* AgCuHgSe4Si (I-4, tetragonal), neutral copper-site vacancy (V_Cu), Cu-rich: r²SCAN defect formation energy 0.23 eV
* B2LuRu3 (P6/mmm, hexagonal): r²SCAN volumetric mass density 10.77 g/cc, energy relative to competing phases 35 meV per atom, energy of cohesion 6.44 eV per atom, DOS at the Fermi level 0.59 per eV per atom